DFT results

We ran HSE06 on r2SCAN geometries on an In atom (bonded to 5 O; to 6 O without the defect; 2.95 Å from the defect) at an O vacancy holding one H (charge +1; as H on metal; the missing O was bonded to 1 In, 1 Ga and 1 Zn; nearest metals Ga at 1.7 Å, Zn at 1.9 Å, In at 2.9 Å, Zn at 3.5 Å and Ga at 3.5 Å) in amorphous 1:2:1 indium-gallium-zinc oxide (remark: such values missed their lab check, which had only other elements; a learned potential made the glass; includes a lasting rearrangement of the glass) and found that its indium-115 quadrupolar coupling C_Q is 372 MHz.

When the gas-phase ion-pair formation e⁻ + ZnMe(NMe2) → ZnMe⁺ + NMe2⁻ + e⁻ is calculated with CCSD(T)//ωB97X-D3(BJ) (remark: not checked against measurements), the thermodynamic threshold energy at 0 K is 9.92 eV.